Calculated properties

full matrix elements in PBEsol, on HSE06's bands run on CuPN2 (I-42d), carriers: holes finished: hole mobility calculated with full matrix elements = 13 cm²/Vs
full matrix elements in PBEsol, on HSE06's bands run on Ga₃AlTeSe₃ (P3m1), carriers: holes finished: hole mobility calculated with full matrix elements = 150 cm²/Vs
full matrix elements in PBEsol, on HSE06's bands run on WSeS (R3m), carriers: holes finished: hole mobility calculated with full matrix elements = 650 cm²/Vs
full matrix elements in PBEsol, on HSE06's bands run on cubic BAs, carriers: holes finished: hole mobility calculated with full matrix elements = 2400 cm²/Vs